Computed values

| compound | system | method | remark | square root of the second central moment of the full EPR spectrum due to In, Ga and H hyperfine interactions [mT] | standard deviation σ of the entire In, Ga and H hyperfine pattern in ESR after removing the nucleus with the largest contribution [mT] | spin participation number divided by the number of atoms in the cell (N ≈ 180) |
|---|---|---|---|---|---|---|
| a-InGaO (In:Ga = 1:5) | O vacancy (charge +1; the missing O was bonded to 3 Ga; nearest metals Ga at 1.8 Å, Ga at 1.8 Å, Ga at 2.1 Å, Ga at 3.6 Å and Ga at 3.7 Å) | HSE06 on r2SCAN geometries | not checked against measurements; a learned potential made the glass; this form is never the stable one in HSE06 | 102.8 | 10.9 | 0.029 |